Computed values

Formula; Symmetry; Case; Functional; Result
lead metastannate (PbSnO₃); Pm-3m, No. 221; at a pressure of 20 GPa; DFT-PBE; "Hill shear modulus 107.3 GPa; E_Hill 279.6 GPa; C11 419.9 GPa; C12 144.6 GPa; C44 90.77 GPa"
NbAl; P4/mmm; -; DFT-r2SCAN; "average DOS within approximately ±0.2 eV of the Fermi level 0.471 states/eV per atom; average Fermi velocity 6.054 10⁵ m/s; C11 320.6 GPa; C12 37.35 GPa; C13 113.1 GPa; C33 216.1 GPa"
4H-SiC; P63mc; +1.5% biaxial strain in the (0001) plane; DFT-PBE; "strain energy 8.191 meV atom⁻¹; half-trace of the in-plane stress tensor (compression negative) 8.173 GPa"
HfN₄Nb₂W; Pmm2, No. 25; -; DFT-PBEsol; maximum first-shell bond length around niobium 2.237 Å